First-principles data

* amorphous indium zinc oxide with an atomic In:Zn ratio of 1:3, Zn atom (neighbours O at 1.97, 1.98 and 1.99 Å; H at 1.63 Å; nearest metal Zn at 2.87 Å; 1.63 Å from the defect) at interstitial H (charge -1; as H on metal; nearest metals Zn at 1.6 Å, Zn at 1.7 Å, Zn at 2.6 Å, Zn at 2.6 Å and Zn at 2.8 Å): HSE06 on r2SCAN geometries (remark: such values missed their lab check; a learned potential made the glass; usually not the lowest form at this charge; includes a lasting rearrangement of the glass) nuclear quadrupole coupling constant C_Q of ⁶⁷Zn 16.1 MHz, asymmetry parameter of the nuclear quadrupole interaction 0.43
* melt-quenched amorphous InGaZnO4 (quench rate 3 K/ps), Zn atom (neighbours O at 1.90, 1.92, 1.95 and 2.12 Å; nearest metal Zn at 2.82 Å; 2.53 Å from the defect) at interstitial H (charge +1; as a hydroxyl; nearest metals Zn at 2.4 Å, Zn at 2.5 Å, In at 2.6 Å, Ga at 2.9 Å and In at 3.0 Å): HSE06 on r2SCAN geometries (remark: such values missed their lab check; a learned potential made the glass; includes a lasting rearrangement of the glass) nuclear quadrupole coupling constant C_Q of ⁶⁷Zn 26.8 MHz, asymmetry parameter of the nuclear quadrupole interaction 0.51
* amorphous indium gallium zinc oxide with an atomic ratio of In:Ga:Zn = 1:1:2, Zn atom (bonded to 5 O at 1.94 to 2.44 Å), defect-free, quenched sample 5: r2SCAN with semicore states (remark: such values missed their lab check; a learned potential made the glass) nuclear quadrupole coupling constant C_Q of ⁶⁷Zn 23.0 MHz
* amorphous indium zinc oxide with an atomic In:Zn ratio of 1:1, Zn atom (bonded to 4 O; 3.42 Å from the defect) at interstitial H (charge +1; as a hydroxyl; nearest metals Zn at 2.5 Å, Zn at 2.5 Å, In at 2.8 Å, In at 2.9 Å and In at 3.1 Å): LAK on r2SCAN geometries (remark: such values missed their lab check; a learned potential made the glass) nuclear quadrupole coupling constant C_Q of ⁶⁷Zn -16.3 MHz
* amorphous indium gallium zinc oxide with an atomic ratio of In:Ga:Zn = 1:1:4, Zn atom (neighbours O at 1.93, 1.94 and 2.12 Å; H at 1.64 Å; nearest metal Zn at 2.90 Å; 1.64 Å from the defect) at an O vacancy holding one H (charge +1; as H on metal; the missing O was bonded to 4 Zn; nearest metals Zn at 2.1 Å, Zn at 2.3 Å, Zn at 2.4 Å, Zn at 2.6 Å and Zn at 3.3 Å): r2SCAN (remark: such values missed their lab check; a learned potential made the glass; includes a lasting rearrangement of the glass) nuclear quadrupole coupling constant C_Q of ⁶⁷Zn 21.9 MHz, asymmetry parameter of the nuclear quadrupole interaction 0.55
* amorphous indium gallium zinc oxide with an atomic ratio of In:Ga:Zn = 1:3:6, Zn atom (bonded to 5 O; 3.79 Å from the defect) at an O vacancy (charge 0; the missing O was bonded to 1 Ga and 2 Zn; nearest metals Zn at 1.6 Å, Ga at 1.6 Å, Zn at 2.2 Å, Zn at 2.6 Å and Ga at 3.3 Å): HSE06 on r2SCAN geometries (remark: such values missed their lab check; a learned potential made the glass) nuclear quadrupole coupling constant C_Q of ⁶⁷Zn -5.5 MHz
* amorphous indium gallium zinc oxide with an atomic ratio of In:Ga:Zn = 2:1:1, Zn atom (bonded to 4 O; 2.53 Å from the defect) at interstitial H (charge -1; as H on metal; nearest metals Ga at 1.8 Å, In at 2.0 Å, Zn at 2.5 Å, In at 3.1 Å and Ga at 3.2 Å): LAK on r2SCAN geometries (remark: such values missed their lab check; a learned potential made the glass; usually not the lowest form at this charge) nuclear quadrupole coupling constant C_Q of ⁶⁷Zn 34.6 MHz
* amorphous gallium zinc oxide with an atomic Ga:Zn ratio of 1:1, Zn atom (bonded to 5 O; 2.91 Å from the defect) at an O vacancy holding one H (charge +1; as H on metal; the missing O was bonded to 2 Ga and 2 Zn; nearest metals Zn at 1.6 Å, Zn at 1.9 Å, Ga at 3.1 Å, Zn at 3.1 Å and Ga at 3.2 Å): LAK on r2SCAN geometries (remark: such values missed their lab check; a learned potential made the glass; includes a lasting rearrangement of the glass) nuclear quadrupole coupling constant C_Q of ⁶⁷Zn -16.6 MHz
* amorphous indium gallium zinc oxide with an atomic ratio of In:Ga:Zn = 4:2:3, Zn atom (bonded to 3 O and 1 H; to 4 O without the defect; 2.04 Å from the defect) at an O vacancy holding one H (charge -1; as H on metal; the missing O was bonded to 1 In, 1 Ga and 2 Zn; nearest metals Ga at 1.7 Å, Zn at 2.1 Å, In at 2.5 Å, Zn at 2.9 Å and Zn at 3.5 Å): LAK on r2SCAN geometries (remark: such values missed their lab check; a learned potential made the glass; it may ionize in a larger cell; metals trap two of the electrons, and in HSE06 such forms are almost never as stable as charge +1) nuclear quadrupole coupling constant C_Q of ⁶⁷Zn -40.9 MHz
* amorphous indium gallium zinc oxide with an atomic ratio of In:Ga:Zn = 5:1:6, Zn atom (bonded to 4 O; 3.67 Å from the defect) at interstitial H (charge -1; as H on metal; nearest metals In at 1.9 Å, In at 2.0 Å, In at 2.2 Å, Zn at 2.9 Å and In at 3.5 Å): LAK on r2SCAN geometries (remark: such values missed their lab check; a learned potential made the glass; usually not the lowest form at this charge; includes a lasting rearrangement of the glass) nuclear quadrupole coupling constant C_Q of ⁶⁷Zn 15.1 MHz
* amorphous indium zinc oxide with an atomic In:Zn ratio of 1:5, Zn atom (bonded to 4 O; 3.92 Å from the defect) at an O vacancy holding two H (charge +2; as one H on metal and a hydroxyl; the missing O was bonded to 3 In; nearest metals In at 2.1 Å, In at 2.2 Å, In at 2.9 Å, Zn at 3.5 Å and In at 3.6 Å): r2SCAN (remark: such values missed their lab check; a learned potential made the glass) nuclear quadrupole coupling constant C_Q of ⁶⁷Zn 25.0 MHz, asymmetry parameter of the nuclear quadrupole interaction 0.78